{"compound": "HfNb2VO8", "space_group": "Pmmm", "method": "DFT-PBEsol", "density of electronic states g(E) within roughly 0.4 eV on either side of the Fermi level [states/eV per atom]": 0.431, "spin polarisation of the electronic states near the Fermi level [%]": 56.87, "largest single-site spin moment (m_max) [μB]": 1.796}
{"compound": "ZrOs", "space_group": "Pm-3m", "method": "DFT-PBEsol", "density of electronic states g(E) within roughly 0.4 eV on either side of the Fermi level [states/eV per atom]": 0.237}
{"compound": "In2Al2N3P", "space_group": "Pmm2", "method": "DFT-r2SCAN", "density of electronic states g(E) within roughly 0.4 eV on either side of the Fermi level [states/eV per atom]": 0.060}
{"compound": "vacancy-ordered double perovskite Rb2WCl6", "method": "DFT-PBEsol", "remark": "doubtful: the average over energy may be far from the value at the Fermi level itself, and can even change the other way", "density of electronic states g(E) within roughly 0.4 eV on either side of the Fermi level [states/eV per atom]": 0.749}